Formula & System & Functional & Remark & Maximum total electron-impact ionization cross section [Å²] & Electron energy at the ionization cross section maximum [eV] \\
\hline
gaseous In(O)H & name: hydridooxoindium & binary-encounter-Bethe (BEB) theory on Hartree-Fock orbitals with an ωB97M-V threshold & not checked against measurements & 6.77 & 80 \\